{"compound": "cubic yttrium(III) oxide", "system": "nearest-neighbor Ca_Y–Ca_Y pair", "method": "DFT (r2SCAN)", "E_b ((Ca_Y–Ca_Y)[2-] formed from Ca_Y[-] + Ca_Y[-], energy released on pairing) [eV]": -0.37}
{"compound": "wurtzite AlN", "space_group": "P63mc", "system": "Ca on Al's site next to Sc on Al's site", "method": "hybrid DFT (HSE06)", "E_b ((Ca_Al–Sc_Al)[+] formed from Ca_Al[+] + Sc_Al[0], energy released on pairing) [eV]": -0.02, "E_b ((Ca_Al–Sc_Al)[0] formed from Ca_Al[0] + Sc_Al[0], energy released on pairing) [eV]": -0.02, "E_b ((Ca_Al–Sc_Al)[-] formed from Ca_Al[-] + Sc_Al[0], energy released on pairing) [eV]": 0.00}
{"compound": "beta-trisilicon tetranitride", "system": "nearest-neighbor Hf_Si–Hf_Si pair", "method": "PBE0", "E_b ((Hf_Si–Hf_Si)[0] formed from Hf_Si[0] + Hf_Si[0], energy released on pairing) [eV]": 0.00, "E_b ((Hf_Si–Hf_Si)[-] formed from Hf_Si[-] + Hf_Si[0], energy released on pairing) [eV]": 0.60, "E_b ((Hf_Si–Hf_Si)[2-] formed from Hf_Si[-] + Hf_Si[-], energy released on pairing) [eV]": 0.53}
{"compound": "monoclinic HfO2", "space_group": "P21/c", "system": "F on O's site next to Sn on Hf's site", "method": "DFT (r2SCAN)", "E_b ((F_O–Sn_Hf)[+] formed from F_O[+] + Sn_Hf[0], energy released on pairing) [eV]": 0.08, "E_b ((F_O–Sn_Hf)[-] formed from F_O[+] + Sn_Hf[2-], energy released on pairing) [eV]": 0.86}
{"compound": "Si2N2O (disilicon dinitride oxide)", "space_group": "Cmc21, orthorhombic", "system": "nearest-neighbor C_N–H_i pair", "method": "PBE0", "E_b ((C_N–H_i)[0] formed from C_N[-] + H_i[+], energy released on pairing) [eV]": 2.80}
{"compound": "diamond-cubic germanium", "space_group": "Fd-3m, cubic", "system": "nearest-neighbor Al_Ge–Sb_Ge pair", "method": "hybrid DFT (HSE06)", "E_b ((Al_Ge–Sb_Ge)[0] formed from Al_Ge[-] + Sb_Ge[+], energy released on pairing) [eV]": 0.43}
{"compound": "m-zirconium oxide", "system": "nearest-neighbor Hf_Zr–Vac_Zr pair", "method": "PBE0", "remark": "Hf_Zr–v_Zr can rearrange into a lower defect; v_Zr can rearrange into a lower defect", "E_b ((Hf_Zr–Vac_Zr)[4-] formed from Hf_Zr[0] + Vac_Zr[4-], energy released on pairing) [eV]": 0.08}
{"compound": "HfZrO4", "space_group": "Pc", "system": "Al on Zr's site next to Ga on Hf's site, an ordered alloy", "method": "PBE0", "remark": "the host may rearrange around Al_Zr–Ga_Hf(0)", "E_b ((Al_Zr–Ga_Hf)[0] formed from Al_Zr[0] + Ga_Hf[0], energy released on pairing) [eV]": 1.04}